Calculated properties

Q: What does r2SCAN+rVV10 give for boron nitride (P63/mmc, hexagonal) (layered hexagonal structure, uniaxial tension along [2-1-10], other stresses relaxed) (remark: past the first instability in r2SCAN+rVV10)?
A: The stiffness of the softest long-wavelength acoustic wave (at 25% tensile strain) is -80.6 GPa and the stiffness of the softest long-wavelength acoustic wave (at 27.5% tensile strain) is -635.2 GPa.

Q: What does DFT-r2SCAN give for PtAl2 (Fm-3m) (fluorite-type structure, in uniaxial strain normal to (100), lateral lattice held) (remark: past the first instability in r2SCAN)?
A: The stiffness of the softest long-wavelength acoustic wave (at 27% tensile strain) is -14.6 GPa, the stiffness of the softest long-wavelength acoustic wave (at 30% tensile strain) is 9.4 GPa, the stiffness of the softest long-wavelength acoustic wave (at 33% tensile strain) is 4.8 GPa and the stiffness of the softest long-wavelength acoustic wave (at 36% tensile strain) is -0.5 GPa.